Calculated properties

Task: estimate the DFT-r2SCAN result for an O atom (bonded to 2 In and 1 Ga; 2.72 Å from the defect) at interstitial H (charge -1; as H on metal; nearest metals Zn at 1.6 Å, In at 2.4 Å, Ga at 2.9 Å, In at 3.0 Å and In at 3.0 Å) in amorphous In-Ga-Zn-O (In:Ga:Zn = 4:1:1) (remark: such values missed their lab check; a learned potential made the glass; usually not the lowest form at this charge).
Answer: quadrupole coupling C_Q of ¹⁷O 3.24 MHz and field-gradient asymmetry η 0.78

Task: estimate the r2SCAN+rVV10 result for the reaction N-SiH2(NHtBu)* + NH2 → N-SiH2(NH2)* + NHtBu (ligand's substitution by a radical; following N-H* + SiH2(NHtBu)2 → N-SiH2(NHtBu)* + tBuNH2; the grafted Si is bonded to one NH of the surface) on NH2/NH-terminated β-Si3N4(0001) (6.0 NH2 nm⁻², 6.0 NH nm⁻²) (1.50 nm² cell).
Answer: zero-point correction to the activation barrier (from the start of the path) 0.01 eV, zero-point correction to the transition-state energy (relative to the separated reactants) 0.11 eV and zero-point correction to the reaction energy (from the separated reactants to the separated products) 0.10 eV

Q: What does binary-encounter-Bethe (BEB) theory on G0W0 levels//ωB97X-D3(BJ) give for gaseous PH (name: phosphorus monohydride) (remark: not checked against measurements)?
A: The total electron-impact ionization cross section at 12 eV is 0.350 Å², the total electron-impact ionization cross section at 15 eV is 1.16 Å², the total electron-impact ionization cross section at 20 eV is 2.26 Å², the total electron-impact ionization cross section at 30 eV is 3.64 Å², the total electron-impact ionization cross section at 50 eV is 4.38 Å² and the total electron-impact ionization cross section at 70 eV is 4.31 Å².

Task: estimate the r2SCAN+rVV10 result for polar orthorhombic (Pca21) Hf0.5Zr0.5O2 with Ti on 12.5% of the cation sites ((001) film at 0% biaxial strain, one quasi-random Hf14Zr14Ti4O64 cell).
Answer: mean bond length of Ti 2.011 Å